With r²SCAN, we obtain for Hg2La (P6/mmm) a unscreened plasma energy of free electrons of 4.72 eV, a least unscreened plasma energy over polarisations of 4.04 eV, a lowest plasmon of 6.77 eV, a plasmonic quality −ε1/ε2 at 633 nm of 0.65, a sunlight absorbed by an opaque piece of 39 % and a daylight through a 10 nm film of 32 %.
With r²SCAN, we obtain for Ba4O12Pa3Sr (Im-3m) a unscreened plasma energy of free electrons of 0.60 eV, a lowest plasmon of 0.27 eV, an interband onset of 5.20 eV, a width of clear window above plasmon of 4.93 eV, a sunlight absorbed by an opaque piece of 88 % and a daylight through a 10 nm film of 94 %.